Simulation summary

monoclinic ordered Sn0.5Ge0.5Te in #8 / SevenNet-l3i5 (machine-learned potential) / cell volume per atom 31 Å³/atom
(11-20)-oriented hexagonal AgAuIn2O4 surface in #187, 8.2 Å thick film / r2SCAN / valence band maximum below the vacuum level 4.5 eV